DFT results

Ni₁₄Pd₂B(1 1 1) surface (space group I4/mmm), slab: large by DFT (r2SCAN) => NH₃ adsorption energy (r2SCAN) -1.38 eV
Mg5InBi4 (space group P-3m1), (0001) surface, slab: large by DFT (r2SCAN) => NH₃ adsorption energy (r2SCAN) -0.79 eV